When zinc-blende CdS (F-43m) is calculated with PBEsol on HSE06 bands with spin–orbit coupling, the 300 K electron mobility averaged over x, y and z is 414.7 cm²/(V s), the electron mobility μe in the loading direction at T = 300 K is 414.7 cm²/(V s), the electron mobility μe at 300 K averaged over directions normal to the stress axis is 414.7 cm²/(V s), the p-type carrier mobility at 300 K (orientational average) is 29.29 cm²/(V s), the μh along the stress axis at 300 K is 29.29 cm²/(V s) and the average μh normal to the stress axis at 300 K is 29.29 cm²/(V s). Experiment gives it an electron mobility of 20 cm²/(V s) (sphalerite). Experiment gives CdS (wurtzite, P63mc) a hole mobility of 50 cm²/(V s) (300 K).